amorphous mixed oxide of indium, gallium and zinc in the atomic proportions 1:2:1, O atom (bonded to 1 In, 1 Ga and 1 Zn; 2.78 Å from the defect) at an O vacancy holding two H (charge +2; as one H on metal and a hydroxyl; the missing O was bonded to 2 Ga and 1 Zn; nearest metals Ga at 1.6 Å, Zn at 2.7 Å, Ga at 2.8 Å, Ga at 2.8 Å and Ga at 3.1 Å)
functional: LAK on r2SCAN geometries
remark: such values missed their lab check; a learned potential made the glass
nuclear quadrupole coupling constant C_Q of ¹⁷O: 3.33 MHz

wurtzite GaN in P63mc, Mg on Ga's site next to Mn on Ga's site, charge -1, spin 2, about Cs symmetry, nucleus: N with 1 Mn at 1.89 Å, 2 Ga at 1.92 Å and 1 Mg at 2.09 Å, 1.89 Å from the atom with the most spin
functional: r2SCAN on HSE06 geometries
remark: in a test radical the isotropic part was over 25% off the all-electron value
isotropic hyperfine parameter A_iso of ¹⁴N: -0.16 MHz
¹⁴N anisotropic hyperfine constant b (A∥ = a + 2b): -1.83 MHz

Si-Cl cleavage reaction between the HF2⁻ anion and halogen-etched silicon in aqueous media (cluster model: Si(SiH3)3-Cl), explicit solvation by 2 further H2O, 1 mol dm⁻³ etchant, by an associative mechanism
functional: ωB97M-V/C-PCM//B3LYP-D4
remark: this method missed its lab check; rough, as its top isn't a saddle
free energy of activation ΔG_act (25 °C, max. rise from reactants or any prior minimum): 18.7 kJ/mol
log10 of the Eyring rate constant per bond (s⁻¹) at 25 °C and 1 M etchant: 9.5

TiF4/SiH2Cl2 thermal ALD process for TiSi2 on Si-terminated C49 TiSi2(021) (a < c < b setting), doses: 10 Pa for 2 s then 100 Pa for 10 s, with 5 s purges
functional: a mean-field microkinetic model on r2SCAN+rVV10//rev-vdW-DF2 (worse than guessing on published processes)
remark: this model missed its lab check; some by-products' volatility is assumed; saturation is unsure, as dense layers rebuild the surface; no growth of TiSi2, with solid TiCl3 favoured; that may be false, as this functional puts deposition too far uphill
net Si atom uptake per ALD cycle at 100 °C: 0.013 atoms/nm²
net Ti atom uptake per ALD cycle at 100 °C: 0.0065 atoms/nm²
net Si atom uptake per ALD cycle at 200 °C: 0.088 atoms/nm²
net Ti atom uptake per ALD cycle at 200 °C: 0.086 atoms/nm²